DFT results

crystal & symmetry & case & method & result \\
\hline
Al2O3 & - & aluminum recoil atom, corundum, CN = 6 (O), 190 atoms, 0 K, one run with E_PKA = 39.1 eV, directed ≈3° off a bond toward that neighbor, 3° off a PKA-to-ligand vector, 115° off [0001], impact parameter b = 0.1 Å to O 1.9 Å ahead & r2SCAN molecular dynamics & time of maximum potential energy 34.2 fs; PKA displacement at the potential energy maximum 0.81 Å; minimum Al–Al distance reached in the cell 2.15 Å; shortest Al-O interatomic distance in the supercell during the trajectory 1.14 Å; minimum O–O distance reached in the cell 1.32 Å \\
hexagonal AlN & P63mc, #186 & nitrogen recoil atom, wurtzite, PKA bonded to 4 Al, 192-atom supercell at 0 K, recoil direction [0.19 0.81 -1 0.17], 14° from the direction to a bonded neighbor, impact parameter 0.4 Å with the Al atom 1.8 Å ahead, single trajectory at a PKA energy of 61.6 eV & r2SCAN molecular dynamics & time of maximum potential energy 69.1 fs; PKA displacement at the potential energy maximum 4.00 Å; minimum Al–Al distance reached in the cell 1.72 Å; shortest Al-N interatomic distance in the supercell during the trajectory 1.00 Å; minimum N–N distance reached in the cell 1.29 Å \\
HfO2 & - & oxygen recoil atom, monoclinic baddeleyite structure, axes a < b < c, β = 99°, bonded to 3 Hf, 192-atom cell at 0 K, kicked about 3° off the line of one of its bonds, away from that neighbour, 33° from pointing at a bonded neighbour, 112° from the c axis, on a line that passes 1.0 Å from the O atom 2.3 Å ahead, one trajectory after a recoil of 29.7 eV & r2SCAN molecular dynamics & time of maximum potential energy 80.0 fs; PKA displacement at the potential energy maximum 3.76 Å; minimum Hf–Hf distance reached in the cell 2.98 Å; shortest Hf-O interatomic distance in the supercell during the trajectory 1.39 Å; minimum O–O distance reached in the cell 1.43 Å \\